First-principles data

## rock-salt vanadium mononitride (Fm-3m)
WC results
density of states within about 0.4 eV of the Fermi level: 0.857 states/eV per atom

## orthorhombic Al2 Ca1 Pd4 Sr1 (Pmm2), superlattice with 1/1 periodicity
SCAN results
density of states within about 0.4 eV of the Fermi level: 0.353 states/eV per atom